First-principles data

Formula  Case  Method  Remark  Electronic energy of the singlet relative to the quintet [eV]
gaseous IrFCl⁺  quintet, cation of: chlorofluoroiridium  B2GP-PLYP-D3(BJ)//ωB97X-D3(BJ)  the singlet is spin-contaminated, so the true gap may differ much  0.59
gaseous Ru(OMe)⁺  quintet, cation of: methoxoruthenium  ωB97M-V//ωB97X-D3(BJ)  the singlet is spin-contaminated, so the true gap may differ much  0.50